First-principles data

RhNiAsO₆ [P-31c] by r2SCAN+U -> volume 10 Å³ per atom
Sn₂ZnPdBa [I-4m2] by r2SCAN -> unscreened plasma energy of free electrons 4.77 eV, least unscreened plasma energy over polarisations 4.64 eV, lowest plasmon 11.53 eV, sunlight absorbed by an opaque piece 45 %, daylight through a 10 nm film 22 %, width of hyperbolic range 0.00 eV